DFT results

RuIrCo (I4mm), neutral Co vacancy, 27-atom cell by PBEsol (remark: doubtful) => M_tot per cell 8.991 Bohr magnetons
Mg1 Rh1 Zr1 (100) (P4/nmm, No. 129), 16.2 Å thick layer by r2SCAN+D3(BJ)-ATM => theoretical band gap 0.00 eV
Ni7 Zr2 (001) (C2/m, No. 12), 17.9 Å thick layer by EAM (force field) => surface energy per unit area 2.02 J/m²
Al1 Ga3 Zr3 (100) (C2/m, No. 12), 9.7 Å thick layer by HSE06 => density of states N(E) averaged over approximately EF ± 0.2 eV 0.339 states/eV per atom
Ir1 Si2 Ti2 (010) (C2/m, No. 12), 3.9 Å thick layer by r2SCAN => average nearest-neighbour interatomic distance 2.451 angstrom, slab thickness d between the centres of the outermost atoms 2.800 angstrom, shortest interatomic distance 2.385 angstrom
Mg1 Se2 Sr1 (11-20) (R-3m, No. 166), 10.3 Å thick layer by PBEsol => surface energy per unit area 0.72 J/m²
C4 Mo1 Nb1 Ti2 (11-20) (R-3m, No. 166), 6.1 Å thick layer by PBEsol => density of states N(E) averaged over approximately EF ± 0.2 eV 0.523 states/eV per atom
Fr1 O4 Rb1 (C2/m, No. 12) by PBEsol => density of states N(E) averaged over approximately EF ± 0.4 eV 1.328 states/eV per atom
Bi2 Te3 (R3m, No. 160), nanosheet, 2-layer slab by HSE06+D3 => effective mass of electrons 0.09 m_e
Rh2NiSe6 (P-1) by HSE06 => theoretical band gap 0.00 eV
Ba1 Ga1 Ir1 Sr1 (11-20) (R3m, No. 160), 6.5 Å thick layer by PBEsol => density of states N(E) averaged over approximately EF ± 0.2 eV 0.807 states/eV per atom
Ba1 Se3 Ta1 (P63/mmc, No. 194), scandium on the barium site, 1-in-6 replacement by r2SCAN => average distance from the impurity site to the 12 nearest atoms 3.449 angstrom, relative change in volume per atom 4.358 %
Au4 In5 Sn3 (I-42m, No. 121) by revTPSS => density of states N(E) averaged over approximately EF ± 0.4 eV 0.357 states/eV per atom
gamma-GaSe (R3m), Mo substituting for Ga (site 2 of 2), 1 in 14 by PBEsol+DMFT => largest screened d-shell local moment in the paramagnetic phase 2.665 Bohr magnetons, maximum instantaneous local moment of a d shell 2.979 Bohr magnetons
As2 Hf1 Ti2 Zr1 (I4mm, No. 107), neutral titanium-on-zirconium antisite, pure-element reservoirs, 30-atom supercell by r2SCAN+SOC (remark: doubtful: it includes the strain energy of another functional's geometry) => defect formation enthalpy ΔHf 0.65 eV
H1 Rb1 S1 (R3m, No. 160), neutral interstitial rubidium, pure-element reservoirs, 36-atom supercell by PBEsol => defect formation enthalpy ΔHf 1.45 eV